According to LDA+SOC, hexagonal WMoTe$_4$ [P-6m2] has a theoretical smallest direct gap of 0.661 eV.